DFT results

Co₂F₇ (space group C2/c) | r2SCAN+U | crystal density: 3.48 g cm⁻³ | signed distance to the hull of all other phases (positive above): 14 meV per atom